Computed values

At the r2SCAN+SOC level, cubic MgV$_3$N in Pm$\bar{3}$m (lattice fixed to that of MgTi$_3$N) shows a magnetization M of 0.84 μB/atom.